DFT results

| compound | space group | theory | remark | result | experiment |
|---|---|---|---|---|---|
| Nb2MoO6 | P21/c | r²SCAN | - | heat of formation -2.58 eV/atom | - |
| (100) TiO2 surface | C2/c, #15 | r²SCAN | - | ionization potential 8.06 eV | TiO2 (anatase, I41/amd): ionisation energy = 7.3 eV (valence band maximum relative to vacuum) |
| V3SnSb2 | P21/m | r²SCAN | - | heat of formation -0.12 eV/atom | - |
| Ba2OsC2 | P63/m | r²SCAN | the magnetic order is undecided | largest site-resolved magnetic moment 0.17 μ_B; volume magnetization μ_0M 0.06 T; abs(P(E_F)) 11 % | - |
| MgCu2O4 | I4_1/amd, #141 | r²SCAN | - | elastic shear modulus 29 GPa; E 79 GPa | - |
| TiV2Al | F-43m | PBEsol | - | volume 14.3 A^3/atom | - |
| Ba2SiTe4 | P21/m | HSE06 | - | computed E_g 1.85 eV | - |
| Al2Mn4NbHf | P4/mmm, #123 | r²SCAN | - | total magnetic moment per atom 1.33 μ_B/atom | - |